| crystal | method | net magnetic moment μ [μB per atom] |
|---|---|---|
| cubic Cu2Te | rev-vdW-DF2 | 0.00 |